Calculated properties

ZrOS (space group P213), (001) surface, 8.5 Å film by LDA -> IP 5.15 eV
Na2Se2S (space group Cmc2_1) by PBEsol -> calculated band gap Eg 0.59 eV
CsGeBr2Cl (space group Cm) by BLYP (remark: doubtful: it includes the strain energy of another functional's geometry) -> formation energy per atom -1.25 eV atom⁻¹
Zn4SnGeSi2N8 (space group P1) by PBE -> conduction-band effective mass 0.22 m0
sodium cuprate(III) (space group C2/m), substitutional lithium on the sodium site (Li_Na), 1 in 12 by r2SCAN -> substitution energy E_sub -0.17 eV
ruthenium nickel silicide (RuNiSi4) (space group P4/mmm), (1 0 1) surface, 12.8 Å film by PBE -> surface energy σ 0.97 J/m²
tantalum tungsten selenide (TaWSe4), neutral tungsten vacancy (V_W) in a sheet, 36-atom cell, from the pure elements by SevenNet-l3i5 (machine-learned potential) -> ΔEf 2.17 eV
beryllium zinc fluoride (BeZn2F6) (space group C222) by SevenNet-l3i5+D3(BJ) (machine-learned potential) -> average volume per atom 18.7 Å^3/atom
ordered AgBr0.75Cl0.25 (space group P-43m) by r2SCAN -> calculated band gap Eg 1.56 eV
In6PAs3Sb2 (space group Pmm2), neutral Cu interstitial, 24-atom cell, from the pure elements by LDA -> ΔEf 1.48 eV
rhodium trifluoride (space group R-3c), neutral fluorine vacancy (V_F), 32-atom cell, Rh-rich by PBEsol -> ΔEf 1.97 eV
InAlPSb (space group P3m1) by WC -> near-Fermi-level density of states (DOS, window half-width ≈ 0.2 eV) 0.094 states/eV per atom
Cd3HgSeTe3 (space group R3m), (11-20) surface, 11.3 Å film by PBEsol -> surface energy σ 0.23 J/m²
tetragonal PbTiO3 (space group P4mm) by PBE -> low-frequency dielectric constant 33.2; vs measured: static permittivity = 200 (perovskite, approximate value)
MgCd2SeTe2 (space group P3m1), (11-20) surface, 6.8 Å film by LDA -> IP 5.72 eV
Al3InSbAs3 (space group R3m) by MACE-MPA-0 (machine-learned potential) -> formation energy per atom -0.32 eV atom⁻¹
B2 NiMn, (1 1 0) surface, 6.1 Å film by vdW-DF2 -> work function 4.43 eV
zirconium tantalum carbide (Zr2Ta5C7) (space group P-1), substitutional tungsten on the tantalum site (W_Ta) (site 1 of 3), 1 in 10 by r2SCAN -> near-Fermi-level density of states (DOS, window half-width ≈ 0.4 eV) 0.289 states/eV per atom
zincblende aluminum phosphide (space group F-43m) by LAK -> average volume per atom 20.8 Å^3/atom
alpha-silicon nitride, substitutional aluminum on the silicon site (Al_Si) (site 1 of 2), 1 in 12 by SCAN (remark: doubtful: the moment doesn't fit the electron count, so bands are partly filled on this k-mesh) -> net spin magnetisation per cell 0.500 μB, largest local magnetic moment (spin contribution) 0.127 μB
niobium molybdenum carbide (NbMoC2) (space group P-3m1) by PET-MAD-S 1.6 (machine-learned potential) -> bulk modulus K 277 GPa
Ti-Ta-Ru compound TiTaRu2 (space group Pmma), (1 0 0) surface, 6.7 Å film by PBE -> calculated band gap Eg 0.00 eV
iridium oxide (space group P4_2/mnm), (1 1 0) surface, 6.3 Å film by PBEsol -> surface energy σ 1.66 J/m²
ordered Ga0.8Al0.2Sb (space group Imm2) by PBEsol (remark: doubtful: the gap is so narrow that the bands may be inverted) -> conduction-band effective mass 0.02 m0
Bi2SbTe3 (space group P3m1), neutral tellurium vacancy (V_Te) (site 4 of 6), 36-atom cell by PBE+D3(BJ) -> calculated energy gap between occupied and unoccupied states 0.000 eV
MoSeTe (space group P-6m2), neutral fluorine interstitial (F_i), 24-atom cell by rev-vdW-DF2 -> largest displacement magnitude among host-lattice atoms 0.435 Å
Co-Cu-Al compound CoCuAl2 (space group P4/mmm), (1 1 0) surface, 10.2 Å film by MACE-MPA-0 (machine-learned potential) -> surface energy σ 1.47 J/m²
ThFe2CSi (space group Cmcm) by MACE-MPA-0 (machine-learned potential) -> bulk modulus K 151 GPa
indium phosphide, (110)-cut slab, about 8 Å thick, with N for the outermost P by PBE0@PBE -> IP 5.66 eV
SnGeC2Si8 (space group Cm) by PET-OMat-S (machine-learned potential) (remark: doubtful: the cell and its end members may not have kept one structure) -> SnGe3Si8–SnC3Si8 mixing energy (P1 endmembers as reference) 149.9 meV/atom
ordered In0.5Ga0.5Te (space group Pm), 2D sheet, 1 layer by HSE06 -> electron affinity χ 3.60 eV
Al2CTe (space group R3m), (11-20) surface, 9.1 Å film by r2SCAN -> IP 4.54 eV